Compound	Symmetry	Case	Theory	Surface energy [J/m2]
CaLa$_{3}$NiPd$_{11}$(111) slab	Fmm2	no spin	r2SCAN	1.2